Hf2Se (P63/mmc); r2SCAN; magnetic moment per atom 0.00 μ_B/atom
NSiTa₃ (Cmcm, no. 63); r2SCAN; magnetic moment per atom 0.00 μ_B/atom
GaPuSb₂ (C222₁, no. 20); r2SCAN; magnetic moment per atom 0.00 μ_B/atom
Sr2MgTeO6 (C2/m); r2SCAN; magnetic moment per atom 0.00 μ_B/atom
Ti2GaC MAX phase (P63/mmc); r2SCAN; magnetic moment per atom 0.00 μ_B/atom
AlPSi (P3m1, no. 156); r2SCAN; magnetic moment per atom 0.00 μ_B/atom
cesium metazirconate (Cmcm, no. 63); r2SCAN; magnetic moment per atom 0.00 μ_B/atom
O₂Sc₅ (C2/c, no. 15); r2SCAN; magnetic moment per atom 0.00 μ_B/atom
Al₂BiSb (I-42d, no. 122); r2SCAN+rVV10; magnetic moment per atom 0.00 μ_B/atom
N₄Sc₃Ta (P6₃/mmc, no. 194); r2SCAN; magnetic moment per atom 0.00 μ_B/atom
MgO₉Zr₄ (C2/m, no. 12); r2SCAN; magnetic moment per atom 0.00 μ_B/atom
CaNi₄P₃ (P4/mmm, no. 123); r2SCAN; magnetic moment per atom 0.00 μ_B/atom
As₃CuGe₂ (Cc, no. 9); r2SCAN+rVV10; magnetic moment per atom 0.00 μ_B/atom
SbSiTe₃ (R-3, no. 148); r2SCAN; magnetic moment per atom 0.00 μ_B/atom
N₂Ti₃ (R-3c, no. 167); r2SCAN; magnetic moment per atom 0.00 μ_B/atom
Al₃CoV₁₂ (Pmmm, no. 47); r2SCAN (remark: the magnetic order is undecided); magnetic moment per atom 0.00 μ_B/atom
Al₂Co₃Fe (P4/mmm, no. 123); r2SCAN; magnetic moment per atom 0.87 μ_B/atom
Cd2Sn2As3N (C2); r2SCAN; magnetic moment per atom 0.00 μ_B/atom
LaSF (P4/nmm); r2SCAN+rVV10; magnetic moment per atom 0.00 μ_B/atom
AlSiTi₆ (P-6m2, no. 187); r2SCAN; magnetic moment per atom 0.00 μ_B/atom
Hf₂N₃Ti (I4/mmm, no. 139); r2SCAN; magnetic moment per atom 0.00 μ_B/atom
FeGaTa₄ (P4/mcc, no. 124); r2SCAN; magnetic moment per atom 0.00 μ_B/atom
wurtzite-derived N₃PZn₂; r2SCAN+rVV10; magnetic moment per atom 0.00 μ_B/atom
Ga₂O₄Pb (Ama2, no. 40); r2SCAN; magnetic moment per atom 0.00 μ_B/atom
CoGaMn (I4mm, no. 107); r2SCAN; magnetic moment per atom 1.67 μ_B/atom
Fe8Co2Ga (C2/m); r2SCAN; magnetic moment per atom 2.27 μ_B/atom
Ba2Zn3As2O2 (I4/mmm); r2SCAN; magnetic moment per atom 0.00 μ_B/atom
K3HSe2O8 (C2/c); r2SCAN+rVV10; magnetic moment per atom 0.00 μ_B/atom
CGaZr₃ (Pm-3m, no. 221); r2SCAN; magnetic moment per atom 0.00 μ_B/atom
γ-titanium monoaluminide; r2SCAN (remark: the magnetic order is undecided); magnetic moment per atom 0.00 μ_B/atom
BaPb₆Sr (R-3m, no. 166); r2SCAN; magnetic moment per atom 0.00 μ_B/atom
La₄PS₃ (I4/mmm, no. 139); r2SCAN; magnetic moment per atom 0.00 μ_B/atom